Simulation summary

| compound | space group | system | experiment | theory | result |
|---|---|---|---|---|---|
| Li2CuAs | P63/mmc | - | - | rev-vdW-DF2 | mass density 4.25 g/cm³; energy relative to the most stable decomposition products -13 meV/atom; electronic density of states at the Fermi level N(EF) 0.08 per eV per atom |
| Tc₂MoGe | Fm3̄m | - | - | r2SCAN | mass density 10.50 g/cm³; energy relative to the most stable decomposition products 21 meV/atom; atomization energy per atom 5.60 eV atom⁻¹; electronic density of states at the Fermi level N(EF) 0.48 per eV per atom |
| ordered Ga₁.₅Al₅.₅O₉ | R32 | without spin polarization | - | r²SCAN+rVV10 | mass density 3.57 g/cm³; atomization energy per atom 6.12 eV atom⁻¹ |
| Cd₃MgTeS₃ | P3m1 | - | - | r²SCAN+rVV10 | mass density 4.57 g/cm³; energy relative to the most stable decomposition products 60 meV/atom; atomization energy per atom 3.08 eV atom⁻¹ |
| Ni2ZnGa | Fm-3m | - | - | r2SCAN | mass density 8.93 g/cm³; energy relative to the most stable decomposition products 4 meV/atom; atomization energy per atom 3.72 eV atom⁻¹; electronic density of states at the Fermi level N(EF) 0.51 per eV per atom |
| ThBi3N | P21/m | - | - | r²SCAN+rVV10 | mass density 10.09 g/cm³; energy relative to the most stable decomposition products 97 meV/atom; atomization energy per atom 4.54 eV atom⁻¹; electronic density of states at the Fermi level N(EF) 0.16 per eV per atom |
| BeLi₂O₂ | Ibam | - | - | r2SCAN | mass density 2.35 g/cm³; energy relative to the most stable decomposition products 16 meV/atom; atomization energy per atom 4.90 eV atom⁻¹ |
| Ba₆Hf₃O₁₄ | C2/c | - | - | r²SCAN+rVV10 | mass density 7.37 g/cm³; energy relative to the most stable decomposition products 7 meV/atom; atomization energy per atom 6.43 eV atom⁻¹ |
| Hf3CuBe5 | P-62m | - | - | r2SCAN | mass density 8.85 g/cm³; atomization energy per atom 4.84 eV atom⁻¹; electronic density of states at the Fermi level N(EF) 0.385 per eV per atom |
| Sn₃Zr₆C₄ | P6₃/mmc | - | - | r2SCAN | mass density 7.10 g/cm³; energy relative to the most stable decomposition products 40 meV/atom; atomization energy per atom 6.56 eV atom⁻¹; electronic density of states at the Fermi level N(EF) 0.27 per eV per atom |
| Bi₂SnZn | I4̄2d | - | - | r²SCAN+rVV10 | mass density 7.34 g/cm³; atomization energy per atom 2.48 eV atom⁻¹; electronic density of states at the Fermi level N(EF) 0.053 per eV per atom |
| Ba3Al2P4 | Pnma | - | Ba3Al2P4 (orthorhombic): density = 4.042 g/cm³ (200 K, X-ray density) | r2SCAN | mass density 3.97 g/cm³; energy relative to the most stable decomposition products -13 meV/atom; atomization energy per atom 4.17 eV atom⁻¹ |
| CdAl3PbAs5 | P1 | - | - | r²SCAN+rVV10 | mass density 5.13 g/cm³; energy relative to the most stable decomposition products 55 meV/atom; atomization energy per atom 3.46 eV atom⁻¹ |
| RhLa₂Ba | R3m | - | - | r2SCAN | mass density 5.36 g/cm³; energy relative to the most stable decomposition products 24 meV/atom; atomization energy per atom 4.27 eV atom⁻¹ |
| Bi₂AuZr₃Y₃ | P6̄2m | - | - | r2SCAN | mass density 8.14 g/cm³; energy relative to the most stable decomposition products 116 meV/atom; atomization energy per atom 4.76 eV atom⁻¹; electronic density of states at the Fermi level N(EF) 0.81 per eV per atom |
| Ru₈BeY₇Ca₈Sr₈O₄₈ | P1 | - | - | r2SCAN | mass density 5.12 g/cm³; energy relative to the most stable decomposition products 34 meV/atom; atomization energy per atom 5.79 eV atom⁻¹ |
| Sn₁₀Au₄Pd₁₁IrSb₆ | P3̄m1 | - | - | LDA | mass density 10.59 g/cm³; energy relative to the most stable decomposition products 29 meV/atom; electronic density of states at the Fermi level N(EF) 0.42 per eV per atom |
| Pt₂La₂O₇ | Fd3̄m | - | - | PBEsol | mass density 9.00 g/cm³; energy relative to the most stable decomposition products 5 meV/atom |
| Cu2O | P21/m | - | Cu2O (phase not stated): density = 6 g/cm³ (cubic crystals) | r²SCAN+U+rVV10 | mass density 6.26 g/cm³; energy relative to the most stable decomposition products 32 meV/atom |
| ZnMgSi₂N₄ | Pc | - | - | r2SCAN | mass density 4.02 g/cm³; energy relative to the most stable decomposition products -3 meV/atom; atomization energy per atom 5.12 eV atom⁻¹ |
| Y5O4 | P63/mmc | - | - | r2SCAN | mass density 4.55 g/cm³; energy relative to the most stable decomposition products 79 meV/atom; atomization energy per atom 6.34 eV atom⁻¹; electronic density of states at the Fermi level N(EF) 0.15 per eV per atom |
| ZnCdGeSiN₄ | I4̄ | - | - | r2SCAN | mass density 5.98 g/cm³; energy relative to the most stable decomposition products 54 meV/atom; atomization energy per atom 4.25 eV atom⁻¹ |
| Hf2GeSiAs2 | P-4m2 | - | - | r2SCAN | mass density 9.32 g/cm³; energy relative to the most stable decomposition products 41 meV/atom; atomization energy per atom 5.23 eV atom⁻¹; electronic density of states at the Fermi level N(EF) 0.30 per eV per atom |
| B-niobium pentoxide | - | - | density = 5.29 g/cm³ (B, X-ray) | PBEsol | mass density 5.25 g/cm³; energy relative to the most stable decomposition products -59 meV/atom |